When C10H10Br2Cl6N2Sn (space group P2_1/c) is calculated with r²SCAN+rVV10, the avg. Bader charge (N) is -1.34 e, the avg. Bader charge (H) is 0.22 e, the avg. Bader charge (Sn) is 2.15 e, the avg. Bader charge (C) is 0.21 e, the avg. Bader charge (Br) is 0.06 e and the avg. Bader charge (Cl) is -0.64 e.

When B2 In1 Ir5 Y2 (space group P4/mbm) is calculated with r²SCAN, the avg. Bader charge (Y) is 1.76 e, the avg. Bader charge (Ir) is -0.85 e, the avg. Bader charge (In) is 0.65 e and the avg. Bader charge (B) is 0.04 e.